DFT results

tantalum nitride (P-62m), Sn(N) center
functional: r2SCAN
Sn Bader charge: -0.67 e
μ(Sn): 0 μ_B
relaxation volume: 21.2 Å3
shortest Sn-Ta interatomic distance: 2.42 Å
shortest Sn-N interatomic distance: 2.84 Å

rhodium silicide (Pnma), Sn diffusing by the vacancy mechanism, Si sublattice, paired with V_Si, lattice parameters b < a < c
functional: r2SCAN
Bader charge on Sn at the saddle point: 0.72 e
magnetic moment of Sn at the transition state: 0 μ_B
transition-state relaxation volume: 7.2 Å3
closest Sn-Rh contact in the saddle-point configuration: 2.57 Å
closest Sn-Si contact in the saddle-point configuration: 2.71 Å

one tin atom on an unsupported 1H-phase MoTe2 monolayer with one tellurium vacancy on the upper side, binding site reached from above the sheet
functional: r²SCAN+rVV10
net Bader charge of Sn: 0.20 e
Hirshfeld moment on Sn: 0.21 μ_B
total magnetization: 2 μ_B
nearest-neighbor Sn–Mo distance: 2.95 Å

Ru2Al3 (I4/mmm), Sn migration by the vacancy mechanism, on Al's site, paired with a vacancy of Al
functional: r2SCAN
Bader charge on Sn at the saddle point: -0.09 e
magnetic moment of Sn at the transition state: 0 μ_B
transition-state relaxation volume: 1.4 Å3
closest Sn-Ru contact in the saddle-point configuration: 2.59 Å
closest Sn-Al contact in the saddle-point configuration: 2.65 Å

an extra Sn atom in amorphous HfO2, charge +1, mean over cells' lowest sites
functional: r2SCAN
remark: a learned potential made the glass; an electronic state is unsure
net Bader charge of Sn: 0.97 e
total magnetization: 1 μ_B

Sn interstitial in a-W39Si23N38, initially placed in the largest voids and relaxed, averaged over sites
functional: r2SCAN
remark: a learned potential made the glass
q_Bader(Sn) at the lowest-barrier saddle point: 0.89 e
VB(Sn) at the TS of the lowest-Ea hop: 18.5 Å3
magnetic moment of Sn at the saddle point of the jump with the lowest migration barrier: 0 μ_B
shortest interatomic distance to Sn at the saddle point of the minimum-barrier jump: 2.10 Å